When Hf<sub>0.5</sub>Zr<sub>0.5</sub>O<sub>2</sub> (polar orthorhombic, No. 29) doped with Mg and Ta on 6.25% and 12.5% of the cation sites respectively (at zero stress, single quasirandom Hf<sub>13</sub>Zr<sub>13</sub>Ta<sub>4</sub>Mg<sub>2</sub>O<sub>64</sub> supercell without domain walls, tensor axes: 1 long axis, 3 along P (P = 0 in fluorite)) is calculated with HSE06 hybrid DFT (remark: not checked against measurements), the C<sub>11</sub> is 311 GPa, the C<sub>22</sub> is 393 GPa, the C<sub>33</sub> is 388 GPa, the C<sub>23</sub> is 123 GPa, the C<sub>13</sub> is 79 GPa and the C<sub>12</sub> is 118 GPa.
When wurtzite-structure ZnS with 4.17% of its cation sites occupied by Cd (no applied stress, one SQS realization with cell contents Zn<sub>46</sub>Cd<sub>2</sub>S<sub>48</sub>, uniformly poled (one domain)) is calculated with r2SCAN meta-GGA (remark: not checked against measurements), the C<sub>11</sub> is 125 GPa, the C<sub>12</sub> is 58 GPa, the C<sub>13</sub> is 45 GPa, the C<sub>33</sub> is 148 GPa and the C<sub>44</sub> is 29 GPa.
We ran HSE06 hybrid DFT on HfO<sub>2</sub> (polar orthorhombic, No. 29) doped with Ca and W on 3.12% and 3.12% of the cation sites respectively (at zero stress, single quasirandom Hf<sub>30</sub>CaWO<sub>64</sub> supercell without domain walls, tensor axes: 1 long axis, 3 along P (P = 0 in fluorite)) (remark: not checked against measurements) and found that its C<sub>11</sub> is 330 GPa, its C<sub>22</sub> is 403 GPa, its C<sub>33</sub> is 394 GPa, its C<sub>23</sub> is 126 GPa, its C<sub>13</sub> is 90 GPa and its C<sub>12</sub> is 125 GPa.
We ran r2SCAN+rVV10 on ZrO<sub>2</sub> (polar orthorhombic, No. 29) doped with Zn and Mo on 6.25% and 6.25% of the cation sites respectively (at zero stress, single quasirandom Zr<sub>28</sub>Zn<sub>2</sub>Mo<sub>2</sub>O<sub>64</sub> supercell without domain walls, tensor axes: 1 long axis, 3 along P (P = 0 in fluorite)) (remark: not checked against measurements) and found that its C<sub>11</sub> is 304 GPa, its C<sub>22</sub> is 351 GPa, its C<sub>33</sub> is 353 GPa, its C<sub>23</sub> is 116 GPa, its C<sub>13</sub> is 86 GPa and its C<sub>12</sub> is 113 GPa.
When HfO<sub>2</sub> (polar orthorhombic, No. 29) doped with Si and Sn on 6.25% and 6.25% of the cation sites respectively (at zero stress, single quasirandom Hf<sub>28</sub>Si<sub>2</sub>Sn<sub>2</sub>O<sub>64</sub> supercell without domain walls, tensor axes: 1 long axis, 3 along P (P = 0 in fluorite)) is calculated with r2SCAN meta-GGA (remark: not checked against measurements; the polar phase is strongly distorted), the C<sub>11</sub> is 191 GPa, the C<sub>22</sub> is 388 GPa, the C<sub>33</sub> is 349 GPa, the C<sub>23</sub> is 141 GPa, the C<sub>13</sub> is 31 GPa and the C<sub>12</sub> is 108 GPa.
When Ho-doped polar orthorhombic ZrO<sub>2</sub> (Pca2₁) with Ho on 6.25% of cation sites and charge-compensating vacancies on 1.56% of O sites (at zero stress, single quasirandom Zr<sub>30</sub>Ho<sub>2</sub>O<sub>63</sub> supercell without domain walls, tensor axes: 1 long axis, 3 along P (P = 0 in fluorite)) is calculated with r2SCAN+rVV10 (remark: not checked against measurements), the C<sub>11</sub> is 358 GPa, the C<sub>22</sub> is 373 GPa, the C<sub>33</sub> is 368 GPa, the C<sub>23</sub> is 124 GPa, the C<sub>13</sub> is 112 GPa and the C<sub>12</sub> is 145 GPa.
We ran DFT (PBEsol) on wurtzite-structure ZnS with 33.3% of its cation sites occupied by Mg (no applied stress, one SQS realization with cell contents Zn<sub>32</sub>Mg<sub>16</sub>S<sub>48</sub>, uniformly poled (one domain)) (remark: not checked against measurements) and found that its C<sub>11</sub> is 108 GPa, its C<sub>12</sub> is 56 GPa, its C<sub>13</sub> is 46 GPa, its C<sub>33</sub> is 121 GPa and its C<sub>44</sub> is 23 GPa.
We ran DFT-LDA on ZrO<sub>2</sub> (polar orthorhombic, No. 29) doped with Sr and Nb on 6.25% and 12.5% of the cation sites respectively (at zero stress, single quasirandom Zr<sub>26</sub>Nb<sub>4</sub>Sr<sub>2</sub>O<sub>64</sub> supercell without domain walls, tensor axes: 1 long axis, 3 along P (P = 0 in fluorite)) (remark: not checked against measurements) and found that its C<sub>11</sub> is 351 GPa, its C<sub>22</sub> is 366 GPa, its C<sub>33</sub> is 374 GPa, its C<sub>23</sub> is 134 GPa, its C<sub>13</sub> is 124 GPa and its C<sub>12</sub> is 148 GPa.
We ran DFT (PBEsol) on wurtzite Al<sub>0.67</sub>Sc<sub>0.33</sub>N with 8.33% Ca and 8.33% Ti on the cation sublattice (no applied stress, one SQS realization with cell contents Al<sub>24</sub>Sc<sub>16</sub>Ti<sub>4</sub>Ca<sub>4</sub>N<sub>48</sub>, uniformly poled (one domain)) (remark: not checked against measurements) and found that its C<sub>11</sub> is 259 GPa, its C<sub>12</sub> is 152 GPa, its C<sub>13</sub> is 129 GPa, its C<sub>33</sub> is 130 GPa and its C<sub>44</sub> is 95 GPa.
We ran r2SCAN+rVV10 on HfO<sub>2</sub> (polar orthorhombic, Pca2_1) co-doped with Al on 3.12% and Sc on 3.12% of cation sites, with charge-compensating vacancies on 1.56% of the O sublattice (at zero stress, single quasirandom Hf<sub>30</sub>AlScO<sub>63</sub> supercell without domain walls, tensor axes: 1 long axis, 3 along P (P = 0 in fluorite)) (remark: not checked against measurements) and found that its C<sub>11</sub> is 379 GPa, its C<sub>22</sub> is 399 GPa, its C<sub>33</sub> is 380 GPa, its C<sub>23</sub> is 129 GPa, its C<sub>13</sub> is 111 GPa and its C<sub>12</sub> is 148 GPa.
We ran DFT (PBEsol) on polar orthorhombic (Pca21) ZrO2 with C on 1.56% of the anion sites and compensating vacancies on 1.56% of the O sites (stress-free, Zr32CO62 cell, single domain, axis 1 the long one and 3 along the polarization as counted from fluorite) (remark: not checked against measurements) and found that its C<sub>11</sub> is 350 GPa, its C<sub>22</sub> is 388 GPa, its C<sub>33</sub> is 385 GPa, its C<sub>23</sub> is 134 GPa, its C<sub>13</sub> is 115 GPa and its C<sub>12</sub> is 143 GPa.
When polar orthorhombic (Pca21) HfO2 with Ca on 3.12% of the cation sites, compensating vacancies on 1.56% of the O sites and uncompensated vacancies on 1.56% of the O sites (stress-free, one quasi-random Hf31CaO62 cell, single domain, axis 1 the long one and 3 along the polarization as counted from fluorite) is calculated with r2SCAN meta-GGA (remark: not checked against measurements), the C<sub>11</sub> is 369 GPa, the C<sub>22</sub> is 391 GPa, the C<sub>33</sub> is 389 GPa, the C<sub>23</sub> is 129 GPa, the C<sub>13</sub> is 111 GPa and the C<sub>12</sub> is 144 GPa.
We ran r2SCAN+rVV10 on w-GaN with Ca at 18.8% of the metal sites and charge-balancing vacancies at 6.25% of the N sites (no applied stress, one SQS realization with cell contents Ga<sub>39</sub>Ca<sub>9</sub>N<sub>45</sub>, uniformly poled (one domain)) (remark: not checked against measurements) and found that its C<sub>11</sub> is 234 GPa, its C<sub>12</sub> is 105 GPa, its C<sub>13</sub> is 85 GPa, its C<sub>33</sub> is 239 GPa and its C<sub>44</sub> is 63 GPa.
When HfO<sub>2</sub> (polar orthorhombic, Pca2_1) co-doped with Y on 12.5% and Ge on 6.25% of cation sites, with charge-compensating vacancies on 3.12% of the O sublattice (at zero stress, single quasirandom Hf<sub>26</sub>Y<sub>4</sub>Ge<sub>2</sub>O<sub>62</sub> supercell without domain walls, tensor axes: 1 long axis, 3 along P (P = 0 in fluorite)) is calculated with DFT (PBEsol) (remark: not checked against measurements), the C<sub>11</sub> is 322 GPa, the C<sub>22</sub> is 359 GPa, the C<sub>33</sub> is 345 GPa, the C<sub>23</sub> is 116 GPa, the C<sub>13</sub> is 96 GPa and the C<sub>12</sub> is 124 GPa.
We ran DFT (PBEsol) on Se-for-anion substituted Pca21 Hf<sub>0.5</sub>Zr<sub>0.5</sub>O<sub>2</sub>, 1.56% of the anion sites (at zero stress, single quasirandom Hf<sub>16</sub>Zr<sub>16</sub>O<sub>63</sub>Se supercell without domain walls, tensor axes: 1 long axis, 3 along P (P = 0 in fluorite)) (remark: not checked against measurements) and found that its C<sub>11</sub> is 371 GPa, its C<sub>22</sub> is 373 GPa, its C<sub>33</sub> is 362 GPa, its C<sub>23</sub> is 127 GPa, its C<sub>13</sub> is 114 GPa and its C<sub>12</sub> is 147 GPa.
We ran HSE06 hybrid DFT on polar orthorhombic (Pca21) HfO2 with Y on 6.25% of the cation sites and H on 3.12% of the anion sites (stress-free, one quasi-random Hf30Y2O62H2 cell, single domain, axis 1 the long one and 3 along the polarization as counted from fluorite) (remark: not checked against measurements) and found that its C<sub>11</sub> is 364 GPa, its C<sub>22</sub> is 407 GPa, its C<sub>33</sub> is 402 GPa, its C<sub>23</sub> is 131 GPa, its C<sub>13</sub> is 104 GPa and its C<sub>12</sub> is 139 GPa.